Q: What does optB88-vdW//rev-vdW-DF2 give for SiH<sub>3</sub>SiH<sub>2</sub>* on CsCl-structured RuSi(110), Ru/Si-terminated, precovered with 7.2 Cl nm⁻² (0.97 nm² surface supercell) (remark: the same calculation in rev-vdW-DF2 missed its lab check on clean surfaces; the surface itself rearranges; an adsorbate has partly split; a bond is so stretched that an adsorbate may be little more than its pieces; an adsorbed state may be short-lived; the clean surface was searched harder than the layer)?
A: The adsorption energy difference from the bare surface (positive if weaker) is 1.05 eV.

Task: estimate the optB88-vdW//rev-vdW-DF2 result for CHOH on ruthenium(10-15) with a Me-amd precoverage of 2.4 per nm² (1.69 nm² cell, Me-amd: N,N'-dimethylacetamidinate) (remark: the same calculation in rev-vdW-DF2 missed its lab check on clean surfaces; the clean surface's cell may differ in width).
Answer: adsorption energy difference from the bare surface (positive if weaker) 0.16 eV

Task: estimate the rev-vdW-DF2 result for Al(CH3CH(CH2)CH3)3 adsorbed on Al/Sc-terminated Al3Sc(111) precovered with 3.4 N(CH3)2 per nm² (2.03 nm² cell) (remark: this method missed its lab check on clean surfaces; it binds differently on the clean surface).
Answer: adsorption energy difference from the bare surface (positive if weaker) 1.11 eV

Task: estimate the RPBE//rev-vdW-DF2 result for SiH<sub>3</sub> on Si-terminated CoSi<sub>2</sub>(111) pre-covered with 2.7 Cp nm⁻² (1.49 nm² surface supercell) (remark: the same calculation in rev-vdW-DF2 missed its lab check on clean surfaces; the search may have missed a lower arrangement of the layer; the clean surface's cell may differ in width).
Answer: adsorption energy difference from the bare surface (positive if weaker) 0.38 eV